| Compound | Space group | System | Method | Remark | Result |
|---|---|---|---|---|---|
| Mo(CO)6 on Mo(111) | - | - | r²SCAN+rVV10//rev-vdW-DF2 | the same calculation in rev-vdW-DF2 missed its lab check | binding energy to the surface (negative if bound) -5.00 eV; energy of formation from Mo(s), CH4(g), H2O(g) and H2(g) 8.16 eV |
| Cl on O's site in amorphous Ga-Zn oxide (Ga:Zn = 2:1) | - | at an O site originally bonded to Ga at 1.85 Å, Ga at 2.03 Å, Zn at 2.12 Å, Zn at 2.15 Å, Fermi level at the conduction band minimum, against ½Cl2 and ½O2 | HISS | a learned potential made the glass; not checked against measurements; one site in one model | E_f (q = +1) 2.49 eV; E_f (q = -1) 2.52 eV |
| gas-phase dissociative electron attachment e⁻ + PH2(SiMe3) → PH2 + SiMe3⁻ | - | - | PBE0-D3(BJ)//ωB97X-D3(BJ) | not checked against measurements | minimum energy thermochemically required for the reaction at 0 K 2.42 eV |
| gas-phase reaction Al(CH3)2F → Al(CH3)F + CH3 | - | - | a collision-limit estimate on CCSD(T)//PBE0-D3(BJ) with Lindemann falloff | not checked against measurements | decadic logarithm of the maximum rate coefficient in s⁻¹ at 300 °C in 100 Pa of N2 -13.7 |
| Si(001)-(2×1):H surface, apart from the reacting sites | - | reaction CH3* + H* → CH4(g) (recombinative desorption) at the two atoms of one dimer (Ge-CH3 and Ge-H), 2.36 nm² slab cell | transition-state theory on rev-vdW-DF2//r²SCAN+rVV10 | r2SCAN+rVV10 missed its lab check on barriers | log10 k (k in s⁻¹) at 400 °C -2.9; log10 k (k in s⁻¹) at 600 °C 0.8; log10 k (k in s⁻¹) at 800 °C 3.2; log10 k (k in s⁻¹) at 1000 °C 4.9 |
| gaseous AlH2(AsH3) | - | name: (arsine)dihydridoaluminium | PBE0-D3(BJ)//ωB97X-D3(BJ) | not checked against measurements | vertical IE 6.80 eV; AIE 6.05 eV; electron affinity at the fixed neutral geometry 0.46 eV; adiabatic electron affinity 0.91 eV; anion VDE 1.19 eV |
| fluorite-type CoSi2 | Fm-3m | Mg on Co's site | r2SCAN | not checked against measurements | elastic dipole P, with Pij = P δij (positive for expansion of the host) 18.4 eV |
| wurtzite AlN | - | interstitial O, -2 charge state, excluding phonon scattering by free carriers, isotropic average | r²SCAN + T-matrix and Boltzmann transport | this method missed its lab check on dopants that give free carriers; the defect's scattering is probably a little low | concentration of defects at which the phonon thermal conductivity at 300 K falls by 10% 2.9e+18 cm^-3; concentration of defects at which the phonon thermal conductivity at 300 K falls by 50% 4.1e+19 cm^-3 |
| HfCl4 adsorbed on Ge(100)-(2×1), with one OH and one H on each dimer, and every OH on the same side of the row | - | coverage 0.78 per nm², reacted: split into HfOHCl3 (with OH from the surface, on O) and Cl (on Ge), 1 Hf-Cl bond opened | RPBE-D3//r²SCAN+rVV10 | not checked against measurements; other products may be lower | adsorption energy with surface reaction, referenced to the gas-phase molecule (exothermic negative) -1.49 eV |
| aqueous cleavage of the Si-Si bond of SiH-Si across the dimer of a nine-atom cage cut from Si(100) and capped with H (a cluster model of silicon) by F⁻ | - | plus 3 explicit H2O, etchant conc. 1 M, proceeding associatively | ωB97M-V/SMD//B3LYP-D4 | this method missed its lab check; no saddle was found, so a constrained structure stands in for it | ΔG(TS2, Si–Si cleavage) vs. separated reactants at 25 °C 61.0 kJ mol⁻¹; Gibbs energy of the third activated complex (Si-O bond forming) minus the summed Gibbs energies of the individual reactants at 25 °C 70.9 kJ mol⁻¹ |
| gaseous Ru(CO) | - | name: carbonylruthenium | B2GP-PLYP-D3(BJ)//ωB97X-D3(BJ) | not checked against measurements; spin-contaminated | adiabatic electron affinity 1.07 eV; anion VDE 1.10 eV |
| gas-phase reaction AsMe3 + NH3 → AsMe2(NH2) + CH4 | - | - | ωB97M(2)//PBE0-D3(BJ) | not checked against measurements | ΔH_298K for the reaction -8.4 kJ mol⁻¹ |
| 4H-SiC | - | Si vacancy defect neighboring P on the C site, Si_h–C_k site pair, total magnetization 1 μ_B (q = 0) and 0 μ_B (q = -1) | HISS | the same atoms are lower as another defect; the spin is unsure; it has rearranged away from the named sites; one charge would lose its carrier to a band; this method missed its lab check | (0/−) level relative to the valence band maximum 3.69 eV; (0/−) level's depth below the conduction band minimum -0.01 eV |
| a-SiO2 surface, OH coverage 4.1 nm⁻² | - | reaction O-H* + O-SiH3* → (O)2SiH2* + H2 (later ligand exchange; following O-H* + SiH3(NiPr2) → O-SiH3* + HNiPr2; the grafted Si is bonded to one O of the surface), 1.45 nm² slab cell | transition-state theory on rev-vdW-DF2//r²SCAN+rVV10 | r2SCAN+rVV10 missed its lab check on barriers; one patch of a glass that a learned potential made | log10 k (k in s⁻¹) at 100 °C -2.8; log10 k (k in s⁻¹) at 200 °C 0.1; log10 k (k in s⁻¹) at 300 °C 2.0; log10 k (k in s⁻¹) at 400 °C 3.3 |
| hydroxylated hexagonal La2O3(0001), with 10.0 OH per nm² | - | full inhibitor layer of aniline (bound by aniline + OH* → C6H6N* + H2O), 1.20 nm² cell, 3.3 molecules per nm² | r²SCAN+rVV10 | sensitive to the site; the full layer is unfavourable at 200 °C and 100 Pa; the slab has a lower form | largest opening diameter after removal of the most weakly bound molecule 2.7 angstrom; surface coverage θ from the molecules' van der Waals radii 0.91; largest opening diameter 1.4 angstrom; average adsorbate height above the surface (to the top atom of each molecule) 4.2 angstrom |
| amorphous InGaZnO4 of low density (5.53 g/cm³) | - | Ga atom (with a share of the trapped electrons; neighbours O at 1.81, 1.91 and 1.96 Å; nearest metal In at 2.60 Å; 1.54 Å from the defect) at an O vacancy (charge 0; the missing O was bonded to 1 In and 2 Ga; nearest metals Ga at 1.5 Å, In at 1.7 Å, Ga at 2.5 Å, Zn at 3.3 Å and In at 3.4 Å) | r²SCAN ΔSCF | not checked against measurements; a learned potential made the glass | Ga 2p core-level binding energy shift relative to the Ga average in the defect-free film -0.86 eV |
| Ru | P63/mmc | uniaxial strain ⊥ (0001), zero transverse strain | r2SCAN | - | P-wave modulus M at small strain 683 GPa |
| dissociation step H2(a) → 2 H(a) on Rh(111) bearing an adlayer of 2.5 EtCp per square nanometre | - | simulation cell of 1.57 nm² in the surface plane | harmonic transition-state theory on r²SCAN+rVV10//rev-vdW-DF2 | the same calculation in rev-vdW-DF2 missed its lab check on clean surfaces' barriers; an adsorbed state may be short-lived; it may split as it lands; the slab's lower magnetic state isn't used | log10(k1/s⁻¹), forward step, T = 200 °C 13.0; log10(k1/s⁻¹), forward step, T = 300 °C 12.8; log10(k1/s⁻¹), forward step, T = 400 °C 12.5 |
| Mo(CO)5(ads) on Mo3Si(110) with Si termination | - | - | rev-vdW-DF2 | a bond is so stretched that an adsorbate may be little more than its pieces | shortest adsorbate-to-substrate Mo–Si bond distance 2.66 angstrom; minimum Mo(ads)-Mo(surf) bond distance 2.81 angstrom; shortest adsorbate-to-substrate C–Si bond distance 2.06 angstrom; shortest adsorbate-to-substrate C–Mo bond distance 2.04 angstrom; shortest adsorbate-to-substrate O–Mo bond distance 2.13 angstrom; maximum Mo–C bond distance in the adsorbate 2.14 angstrom |
| Mo3CoB3 | Cmcm | r2SCAN-relaxed structure, a < b < c | r²SCAN with spin–orbit coupling + Boltzmann transport with a constant mean free path | not checked against measurements | three-axis average of the transverse orbital MR at a field-mean free path product of 100 T nm 3.9 %; three-axis average of the transverse orbital MR at a field-mean free path product of 1000 T nm 86 %; orbital Δρ∥/ρ0 averaged over three axes at Bℓ = 100 T·nm 1.6 %; orbital Δρ∥/ρ0 averaged over three axes at Bℓ = 1000 T·nm 24 % |
| free-standing (100) slab of polar orthorhombic (Pca21) ZrO2 with 6 cation layers | - | polar axis [001], H2O-covered surfaces (4 H2O/26 Å² each) | PBEsol on r²SCAN+rVV10 geometries | not checked against measurements; some molecules are loosely bound and turn easily; sensitive to the arrangement of H | magnitude of the vacuum potential step across the slab 1.60 eV |
| wurtzite GaN alloyed with La at 8.33% of the cation sites | - | 0 GPa, Ga44La4N48 quasirandom supercell, single configuration, one polar domain | r²SCAN+rVV10 | - | clamped-ion piezoelectric stress constant e33 -0.93 C m⁻²; ion-relaxation contribution to e33 1.85 C m⁻²; clamped-ion C33 412 GPa |
| aqueous [La(H2O)9]³⁺ ion | - | tricapped trigonal prismatic, singlet | B3LYP-D4/C-PCM with no outer waters | - | maximum harmonic vibrational wavenumber 3844 cm⁻¹ |
| monoclinic ZrO2, space group P21/c, doped with aluminum (6.25% of cation sites) and containing 1.56% compensating oxygen vacancies | - | in-plane cell vectors of the polar phase's (001) plane scaled by +2% biaxial strain, own orientation of lowest energy, one special quasi-random Zr30Al2O63 cell | r²SCAN+rVV10 | - | mean Born charge of aluminum 3.33 e; mean Born charge of zirconium 5.23 e; mean Born charge of oxygen -2.60 e |